DFT results

We ran r²SCAN+rVV10 on Cu$_2$AgCl$_6$ in P$\bar{1}$, no. 2 and found that its volume magnetization μ$_{0M}$ is 0.18 T.

When Li3Pt2In3 in R3m is calculated with r²SCAN, the wavelength of the reflectance dip is 440 nm and the dip reflectivity R$_{dip}$ is 33 %.

When Ga$_2$IrRh in P4/mmm, no. 123 is calculated with r²SCAN, the electronic density of states N(E$_F$) with SO coupling is 0.34 per eV per atom.

When VPdSe$_5$ in Cmcm, no. 63 is calculated with r²SCAN+rVV10, the average Bader volume per Pd atom is 15.9 Å3, the average Bader volume per V atom is 9.2 Å3 and the average Bader volume per Se atom is 24.7 Å3.